{"formula": "YScN2", "sg": "#123", "case": "(110) surface plane, 7.1-Å-thick slab", "xc": "PBE", "surface energy [J/m2]": 0.9}
{"formula": "ordered Mg0.8Zn0.2O", "sg": "#71", "case": "(001) surface plane, 22.1-Å-thick slab", "xc": "MACE-MPA-0 (machine-learned potential)", "surface energy [J/m2]": 2.0}
{"formula": "ZnP2O6", "sg": "C2/c", "case": "(001) surface, 9.5 Å film", "xc": "PBE", "surface energy [J/m2]": 0.9}
{"formula": "In3Ga2P3As2", "sg": "#160", "case": "(11-20) surface plane, 6.1-Å-thick slab", "xc": "LDA", "remark": "doubtful: it includes the strain energy of another functional's geometry", "surface energy [J/m2]": 0.8}
{"formula": "Li2AgCd", "sg": "#216", "case": "(100) surface plane, 6.9-Å-thick slab", "xc": "PBEsol", "surface energy [J/m2]": 0.8}
{"formula": "CdZnPF", "sg": "P-6m2", "case": "(11-20) surface, 4.0 Å film", "xc": "PET-MAD-S 1.6 (machine-learned potential)", "surface energy [J/m2]": 0.4}
{"formula": "Ga2AlSb3", "sg": "#44", "case": "(010) surface plane, 19.5-Å-thick slab", "xc": "PET-OMat-S (machine-learned potential)", "surface energy [J/m2]": 0.4}
{"formula": "C54 TiSi2", "sg": "Fddd", "case": "(001) surface, 6.4 Å film", "xc": "PBEsol", "remark": "doubtful: it includes the strain energy of another functional's geometry", "surface energy [J/m2]": 2.3}
{"formula": "CuNiTe2", "sg": "#164", "case": "(10-10) surface plane, 14.3-Å-thick slab", "xc": "PBE", "surface energy [J/m2]": 0.4}
{"formula": "marcasite-type osmium diphosphide", "case": "(010) surface plane, 11.8-Å-thick slab", "xc": "LDA", "remark": "doubtful: it includes the strain energy of another functional's geometry", "surface energy [J/m2]": 2.3}
{"formula": "CdZn4Se5", "sg": "I-4m2", "case": "(100) surface, 4.0 Å film", "xc": "PBEsol", "surface energy [J/m2]": 0.3}
{"formula": "TiNiSi2", "sg": "#31", "case": "(100) surface plane, 3.8-Å-thick slab", "xc": "PBEsol", "surface energy [J/m2]": 1.7}
{"formula": "ordered Cs0.5K0.5F", "sg": "#123", "case": "(110) surface plane, 11.4-Å-thick slab", "xc": "PBEsol", "surface energy [J/m2]": 0.1}
{"formula": "pilsenite (Bi4Te3)", "sg": "#166", "case": "(11-20) surface plane, 4.4-Å-thick slab", "xc": "PBE+D3(BJ)", "remark": "doubtful: it includes the strain energy of another functional's geometry", "surface energy [J/m2]": 0.5}
{"formula": "SrPd2BiP", "sg": "I4mm", "case": "(110) surface, 4.4 Å film", "xc": "r²SCAN", "surface energy [J/m2]": 0.6}
{"formula": "MgZn3S2Se2", "sg": "#156", "case": "(11-20) surface plane, 3.9-Å-thick slab", "xc": "MACE-MPA-0 (machine-learned potential)", "surface energy [J/m2]": 0.2}
{"formula": "RuNiSi2", "sg": "#123", "case": "(110) surface plane, 8.2-Å-thick slab", "xc": "AM05", "remark": "doubtful: it includes the strain energy of another functional's geometry", "surface energy [J/m2]": 1.5}
{"formula": "BaAg2HfO4", "sg": "#12", "case": "(010) surface plane, 8.5-Å-thick slab", "xc": "PBEsol", "surface energy [J/m2]": 0.5}
{"formula": "Ga2AlN3", "sg": "P3m1", "case": "(11-20) surface, 6.3 Å film", "xc": "LDA", "remark": "doubtful: it includes the strain energy of another functional's geometry", "surface energy [J/m2]": 2.2}
{"formula": "hafnium dioxide", "sg": "#137", "case": "(100) surface plane, 8.9-Å-thick slab", "xc": "PBE", "remark": "doubtful: it includes the strain energy of another functional's geometry", "surface energy [J/m2]": 1.3}
{"formula": "chalcopyrite AgAlSe2", "sg": "I-42d", "case": "(110) surface, 4.2 Å film", "xc": "LDA", "surface energy [J/m2]": 0.4}
{"formula": "γ-CuI", "sg": "F-43m", "case": "(110) surface, 10.6 Å film", "xc": "r²SCAN", "surface energy [J/m2]": 0.1}
{"formula": "Mo5As4", "sg": "I4/m", "case": "(110) surface, 13.5 Å film", "xc": "r²SCAN", "remark": "doubtful: it includes the strain energy of another functional's geometry", "surface energy [J/m2]": 1.1}
{"formula": "scandium orthoaluminate perovskite", "sg": "#62", "case": "(001) surface plane, 7.5-Å-thick slab", "xc": "MS2", "remark": "doubtful: it includes the strain energy of another functional's geometry", "surface energy [J/m2]": 1.9}